Computed values

DFT (LDA) run on tetragonal strontium hafnate, -0.75% strain applied along the [110] axis finished: volume per atom = 13.0 Å³ per atom
DFT (PBEsol) run on Sr₂Pt₆Si (C2/m, #12) finished: volume per atom = 18.2 Å³ per atom
DFT (r2SCAN) run on SnSi₆CGe₆ (Cm, #8) finished: volume per atom = 20.2 Å³ per atom
DFT (LDA) run on U₄ReOsAl₆ (P-3m1, #164), +4.5% strain applied along the [0001] axis finished: volume per atom = 17.5 Å³ per atom
HSEsol run on Ti₂NbGa₂ (P4/mbm, #127) finished: volume per atom = 15.8 Å³ per atom
DFT (PBEsol) run on FeCoPtNi (Pmmm, #47), +1% (001) biaxial strain finished: volume per atom = 12.0 Å³ per atom
DFT (PBEsol) run on TiNbMo₁₄ (Cmmm, #65) finished: volume per atom = 15.5 Å³ per atom
vdW-DF-cx run on Pt₅Cu (P4/mmm, #123) finished: volume per atom = 14.6 Å³ per atom